Compound; Symmetry; System; Theory; Remark; Result
cleavage of the In–Sb bond by HF in water for the InCl2(H2O)-SbH2 cluster model of InSb; -; 3 additional explicit water molecules, 1 M etchant, pathway in which the metal first binds the incoming group; ωB97M-V/SMD//B3LYP-D4; "this method missed its lab check; the vibrations don't confirm a saddle; includes the metal's uptake of water; the metal may hold too few waters"; Gibbs energy of the third transition state relative to the separated reactants (In-Sb breaks, 25 °C) 47.7 kJ/mol
amorphous InGaZnO4 (cooled at 3 K/ps); -; "Ga atom (neighbours O at 1.81, 1.82 and 1.92 Å; H at 1.66 Å; nearest metal Zn at 3.05 Å; 1.66 Å from the defect) at an O vacancy holding two H (charge 0; as two H on metals; the missing O was bonded to 2 In and 1 Ga; nearest metals Ga at 1.9 Å, In at 2.0 Å, In at 2.5 Å, Zn at 3.1 Å and Ga at 3.4 Å)"; DFT (r2SCAN); "not checked against measurements; a learned potential made the glass; with the core hole its sign may differ"; "initial-state Ga 1s binding-energy shift (relative to its element's mean in the defect-free film) 0.42 eV; initial-state Ga 1s binding-energy shift (relative to the same atom without the defect) 0.46 eV"
Ru2Al3; I4/mmm, tetragonal; neutral Al vacancy (VAl), minimum over inequivalent Al sites, μ_Al from pure Al; r²SCAN+rVV10 on rescaled r²SCAN geometries; not checked against measurements; formation energy 3.4 eV
zinc-blende InP; F-43m; vacancy of P, net spin 1 μB at charge +2 and 0 μB at charge +1; HISS; "one charge is never the lowest (negative U); one vibration describes it poorly; from an extrapolated curve; such barriers missed their lab check, and real ones can be far lower"; Marcus capture barrier (hole capture at charge +1) 0.04 eV
dissociation of adsorbed CH2CO into adsorbed CH2C and O on Ir(211); -; -; rev-vdW-DF2; -; "C-O distance in the transition state (breaking bond) 1.83 Å; magnitude of the transition state's imaginary frequency (rigid slab) 463 cm-1; net Bader charge on the adsorbate in the transition state -0.86 e; zero-point correction to the forward barrier -0.01 eV"
wurtzite GaN; P63mc; vacancy of Ga next to interstitial F, charge -1, spin 1/2, about C1 symmetry, nucleus: Ga with 4 N at 1.93 to 1.95 Å, 1.93 Å from the atom with the most spin; PBEsol on HSE06 geometries; -; net spin on the atom (in its Voronoi cell) 0.000 electrons
Br2 adsorbed on clean cubic TaN(100) (distorted); -; coverage 0.65 per nm², reacted: split into 2 × Br (on Ta), 1 Br-Br bond opened; rev-vdW-DF2; "the same calculation in r2SCAN+rVV10 missed its lab check; the thin slab distorts; the surface is metastable, as it has a lower form"; reactive adsorption energy from the gas (negative if exothermic) -5.13 eV
In0.5Ga0.5P(001) 2×2 surface under H coverage; -; reaction H(g) + H* → H2(g) (abstraction by a radical) at a surface P atom, one H adsorbed on each dimer, 1.28 nm² slab cell; RPBE//r²SCAN+rVV10; "not checked against measurements; an electron probably moves on adsorption; one random arrangement of the alloy; the surface has already gained unpaired spins"; adsorption energy before reaction (negative if bound) -0.74 eV
gaseous LuF2; -; name: lutetium difluoride; ωB97M-V//ωB97X-D3(BJ); -; "change in the cation's energy on relaxing from the neutral's geometry -0.09 eV; change in the anion's energy on relaxing from the neutral's geometry -0.06 eV"
the sixth transition state in the aqueous cleavage of the Si-N bond of Si(NH2)3-NHSi(CH3)3 (a cluster model of SiCN) by HF with H3O⁺; -; "3 further explicit waters, etchant at 1 mol/L, its parts already together, associative path; at this point: Si-N breaks"; B3LYP-D4/C-PCM; -; "Si-N distance (bond to the leaving group) 2.857 Å; magnitude of the imaginary frequency 82 cm-1"
CH3 on Mo/N-terminated β-Mo2N(001); -; -; rev-vdW-DF2; this method missed its lab check; "adsorption energy (negative if bound) -2.27 eV; formation energy (against CH4(g) and H2(g)) 0.19 eV"
zircon-type hafnium orthosilicate; -; Ga at the Hf position (GaHf); r²SCAN with HSE06 band edges + a polaron self-interaction correction; "a charge may not be stable; such peaks were too low in GaN; this method missed its lab check on levels"; emission peak if radiative (electron capture at charge 0) 4.72 eV
the reaction Mo(CO)2* → Mo(CO)* + CO* on Mo(321); -; -; harmonic transition-state theory on r²SCAN+rVV10//rev-vdW-DF2; "the same calculation in rev-vdW-DF2 missed its lab check on barriers; the saddle has no imaginary mode on a rigid slab"; "log10 of the forward rate constant in s⁻¹ (200 °C) 5.5; log10 of the forward rate constant in s⁻¹ (300 °C) 6.7; log10 of the forward rate constant in s⁻¹ (400 °C) 7.6; log10 of the backward rate constant in s⁻¹ (300 °C, per site at unit coverages) 8.8"
bare W(110) slab; -; "surface W atom (bonded to 10 W, and to Cl and Hf of the adsorbate; 0.1 Å above the adsorbate-free surface's top heavy atom; one of 3 alike) beside intact adsorbed HfCl4, coverage 0.88 × 10¹⁴ cm⁻²"; r²SCAN ΔSCF on r²SCAN+rVV10 geometries; its lab check passed, but had no case like this; "core-level W 4f7/2 binding energy (from the Fermi level, calibrated to one measured line) 31.32 eV; core-level W 4f7/2 binding-energy shift (relative to the substrate's own line) -0.07 eV; initial-state part of the W 4f7/2 shift (relative to the substrate's own line) 0.09 eV; final-state (screening) part of the W 4f7/2 shift (relative to the substrate's own line) -0.16 eV"
OSG (SiCOH) with a Si-CH2-Si to Si-O-Si ratio of 1:3 (Si32C16O48H32 cell); -; reaction Si-O + H2O → Si-OH + H-O of one molecule with one Si-O bond, for one 1.62 Å Si–O bond selected for low product energy, attacked Si coordinated by 4 O, leaving O by 2 Si, Si–O–Si angle 162°; r²SCAN on r²SCAN+rVV10 geometries; "not checked against measurements; the glass is a bond-switching model"; energy of the molecule beside the bond before it reacts (relative to the free gas and the empty glass) -0.24 eV
Mg4Rh7As6; Im-3m, cubic; r²SCAN geometry; hybrid DFT (HSE06); -; product ρλ of resistivity and mean free path (constant mean free path) 30.0 ×10⁻¹⁶ Ω m²